## Fe3Co3NiPt (C2/m)
HSE06 hybrid DFT results
remark: doubtful: it relaxed to a cell whose proportions differ from the given one's by over 8%
net magnetization: 2.08 μB per atom

## NaScP2O7 (C2)
r²SCANh results
calculated band gap: 6.51 eV

## AlO4W (C2/m), (110) facet, 14.5 Å film
DFT (PBEsol) results
EA: 4.63 eV

## Pt3S5Se, Sb dopant on a Pt site (SbPt) (next to 6 S) in a sheet, 1 in 9
vdW-DF2 results
remark: doubtful
IP: 4.98 eV

## Pb7Se8Sn (P-1), neutral Pb vacancy (VPb) (site 2 of 4), 32-atom cell
evGW@r²SCAN results
calculated max. energy gap near EF: 0.727 eV
calculated gap between the highest occupied and lowest unoccupied levels: 0.727 eV

## MoTa3 (P4/nmm), (001) facet, 13.0 Å film
HSE12s results
calculated band gap: 0.00 eV

## SeTeZr (Cm), Sb dopant on a Te site (SbTe) (site 1 of 4), 1 in 12
SG4 results
remark: doubtful: it includes the strain energy of another functional's geometry
substitutional energy: 1.31 eV

## AgS4YZr (Imma), Se dopant on a S site (SeS) (next to 1 Ag, 2 Y and 1 Zr), 1 in 16
r2SCAN meta-GGA results
substitutional energy: 0.44 eV